Simulation summary

formula; system; functional; binding energy of the Ir 4f7/2 photoemission line (zero at the Fermi level, calibrated using one measured line) [eV]; Ir 4f7/2 binding energy shift relative to the substrate peak [eV]; initial-state Ir 4f7/2 chemical shift referenced to the substrate signal [eV]; final-state term of ΔE_B(Ir 4f7/2) relative to the substrate peak [eV]
p(2×2)-O/Ir(111) (0.25 ML, fcc hollow); "surface Ir atom (bonded to O and 9 Ir, and to N of the adsorbate; 1.1 Å below the adsorbate-free surface's top heavy atom; one of 2 alike) beside intact adsorbed NH, coverage 0.98 per nm²"; r²SCAN ΔSCF on r²SCAN+rVV10 geometries; 61.03; 0.22; 0.13; 0.09